DFT results

NdCdGa [P6₃mc, hexagonal] by r2SCAN -> E_form -0.60 eV/atom